Calculated properties

C10H16ClNO [P2_1] / r2SCAN+rVV10 / absolute value of the nuclear quadrupole coupling constant of nitrogen: 1.13 MHz / max. NQR freq. (N): 1.11 MHz / EFG tensor eigenvalue Vzz for Cl: -1.03 ×10²¹ V/m² / (Vxx − Vyy)/Vzz at the Cl site: 0.44 / absolute value of the nuclear quadrupole coupling constant of chlorine: 2.03 MHz / max. NQR freq. (Cl): 1.05 MHz